Computed values

rVV10 gives hexagonal GaTe (P6₃/mmc) (sheared by +1.8% between the [112̄0] and [11̄00] axes) a wavenumber of the lowest-lying optical phonon at the Brillouin zone centre (negative if imaginary) of 16.57 1/cm.
MACE-MPA-0 (machine-learned potential) gives ordered Zn₀.₂Mg₀.₈Se₀.₄Te₀.₆ (I4̄m2) a wavenumber of the lowest-lying optical phonon at the Brillouin zone centre (negative if imaginary) of 39.01 1/cm.
r²SCAN gives ordered Ga₀.₂₅Al₀.₇₅N (R3m) (P = 8 GPa) a wavenumber of the lowest-lying optical phonon at the Brillouin zone centre (negative if imaginary) of 131.7 1/cm, a Tr(κ_L)/3 at 300 K of 161.9 W/m-K, a κ_L perpendicular to c at 300 K of 205.3 W/m-K and a κ_l,avg (300 K, no isotope scattering) of 170.4 W/m-K.
PET-OMAD-S (machine-learned potential) predicts that ordered CaZnSi₀.₅Ge₀.₅ (P6̄m2) has a wavenumber of the lowest-lying optical phonon at the Brillouin zone centre (negative if imaginary) of 58.93 1/cm.
PET-OMat-S (machine-learned potential) gives TiIrCoGe (I-4m2) (+2% uniaxial strain along [001], other dimensions held) a wavenumber of the lowest-lying optical phonon at the Brillouin zone centre (negative if imaginary) of 122.1 1/cm.
r²SCAN predicts that orthorhombic BaSi₂ (-1.6% (010) biaxial strain) has a wavenumber of the lowest-lying optical phonon at the Brillouin zone centre (negative if imaginary) of 53.88 1/cm.
GGA-PBEsol predicts that the Ni-Cu-Al compound NiCuAl₂ (R3m) has a wavenumber of the lowest-lying optical phonon at the Brillouin zone centre (negative if imaginary) of 108.6 1/cm, a phonon-induced electrical resistivity parallel to the basal plane at 300 K of 11.41 μΩ cm, a ρ_c (phonon-limited, 300 K) of 5.945 μΩ cm, a total EPC strength λ of 0.261 and an electron mean free path at 300 K of 14.56 nm.
WC gives the Zr-Pd compound ZrPd₃ (Pm3̄m) a wavenumber of the lowest-lying optical phonon at the Brillouin zone centre (negative if imaginary) of 140.3 1/cm.
r²SCAN gives the barium silver chloride BaAg₂Cl₈ (I422) a wavenumber of the lowest-lying optical phonon at the Brillouin zone centre (negative if imaginary) of 30.93 1/cm.
PET-OMAD-S+D3(BJ) (machine-learned potential) gives Y₂Se₂Te (Immm) a wavenumber of the lowest-lying optical phonon at the Brillouin zone centre (negative if imaginary) of 28.36 1/cm.
HSE03 predicts that the scandium palladium copper germanide ScPdCuGe₂ (I4̄m2) has a wavenumber of the lowest-lying optical phonon at the Brillouin zone centre (negative if imaginary) of 96.44 1/cm.
PET-MAD-S 1.6 (machine-learned potential) predicts that KHSe (Ama2) (remark: doubtful: it relaxed to a cell whose proportions differ from the given one's by over 8%) has a wavenumber of the lowest-lying optical phonon at the Brillouin zone centre (negative if imaginary) of 33.16 1/cm.
vdW-DF3-opt2 gives BaCaZnBi2 (Cmc21) (+1.5% biaxial strain in the (001) plane) a wavenumber of the lowest-lying optical phonon at the Brillouin zone centre (negative if imaginary) of 34.00 1/cm.
r²SCAN gives the Zr-Mo-Au compound Zr₂MoAu (Fm3̄m) a wavenumber of the lowest-lying optical phonon at the Brillouin zone centre (negative if imaginary) of 124.7 1/cm.
GGA-PBEsol gives the potassium lithium thorium oxide K₂Li₂ThO₄ (C2/m) (-2.25% (001) biaxial strain) a wavenumber of the lowest-lying optical phonon at the Brillouin zone centre (negative if imaginary) of 91.51 1/cm, a mean electronic dielectric constant ε_∞ of 3.275 and a n_∞ (orientational average) of 1.810.
PET-MAD-S 1.6 (machine-learned potential) gives the yttrium lutetium gallium nitride Y₂LuGaN (P4/mmm) a wavenumber of the lowest-lying optical phonon at the Brillouin zone centre (negative if imaginary) of 92.57 1/cm.
r2SCAN+rVV10 predicts that BaO (P63mc) (on the lattice of PbO) has a wavenumber of the lowest-lying optical phonon at the Brillouin zone centre (negative if imaginary) of 31.76 1/cm.
SevenNet-0 (machine-learned potential) predicts that Cd₂YSbO₆ (R3) (keeping the YCd₂BiO₆ lattice) has a wavenumber of the lowest-lying optical phonon at the Brillouin zone centre (negative if imaginary) of 75.36 1/cm.
MACE-MPA-0 (machine-learned potential) gives ordered In₀.₅Ga₀.₅Te (I4/mcm) (uniaxial strain ε = -1.5% along [100]) a wavenumber of the lowest-lying optical phonon at the Brillouin zone centre (negative if imaginary) of -30.48 1/cm.
DFT-LDA gives SnSO (P2₁2₁2) a wavenumber of the lowest-lying optical phonon at the Brillouin zone centre (negative if imaginary) of 40.79 1/cm.
GGA-PBEsol predicts that ZnPb₄S₃Se₂ (R3m) (keeping the Pb₄CdS₃Se₂ lattice) has a wavenumber of the lowest-lying optical phonon at the Brillouin zone centre (negative if imaginary) of -43.45 1/cm.
r2SCAN+D3(BJ) gives H₂HgNCl (Pmma) (uniaxial strain ε = -0.5% along [010]) a wavenumber of the lowest-lying optical phonon at the Brillouin zone centre (negative if imaginary) of 45.47 1/cm.
r2SCAN+D3(BJ) predicts that CuBC4N4 (P-43m) (+2.4% biaxial strain in the (111) plane) has a wavenumber of the lowest-lying optical phonon at the Brillouin zone centre (negative if imaginary) of 83.69 1/cm, a mean electronic dielectric constant ε_∞ of 3.120, a n_∞ (orientational average) of 1.766 and an optical birefringence (extraordinary minus ordinary) of -0.033.
PET-MAD-S 1.6 (machine-learned potential) gives ZnPtSb (F-43m) a wavenumber of the lowest-lying optical phonon at the Brillouin zone centre (negative if imaginary) of 129.3 1/cm.
r²SCAN gives the Sr-In-Sn compound SrInSn (P6₃mc) (keeping the SrHgSn lattice) a wavenumber of the lowest-lying optical phonon at the Brillouin zone centre (negative if imaginary) of 38.83 1/cm.
SevenNet-l3i5+D3(BJ) (machine-learned potential) gives ordered HgBr₁.₅I₀.₅ (Cm) (P = 2 GPa) a wavenumber of the lowest-lying optical phonon at the Brillouin zone centre (negative if imaginary) of 20.95 1/cm.
GGA-PBEsol gives the scandium zinc oxide Sc₃ZnO (Pm3̄m) a wavenumber of the lowest-lying optical phonon at the Brillouin zone centre (negative if imaginary) of 142.9 1/cm, a total EPC strength λ of 0.187 and an electron mean free path at 300 K of 10.07 nm.
r²SCAN gives ordered GaP₀.₂₅As₀.₂₅Sb₀.₅ (Pmm2) a wavenumber of the lowest-lying optical phonon at the Brillouin zone centre (negative if imaginary) of 58.78 1/cm.
HSE gives ordered Cs₀.₂₅Rb₀.₅K₀.₂₅H (P4/mmm) (-3% (001) biaxial strain) a wavenumber of the lowest-lying optical phonon at the Brillouin zone centre (negative if imaginary) of 43.29 1/cm.
r²SCAN predicts that La6AsPSe4 (C2/m) has a wavenumber of the lowest-lying optical phonon at the Brillouin zone centre (negative if imaginary) of 77.94 1/cm.
GGA-PBEsol gives ordered Cd₀.₂₅Zn₀.₇₅Te (R3m) (uniaxial strain ε = +4.5% along [112̄0]) a wavenumber of the lowest-lying optical phonon at the Brillouin zone centre (negative if imaginary) of 27.28 1/cm.
SevenNet-0+D3(BJ) (machine-learned potential) gives Sr₂Ba₂P₂O (I4/mmm) a wavenumber of the lowest-lying optical phonon at the Brillouin zone centre (negative if imaginary) of 50.91 1/cm.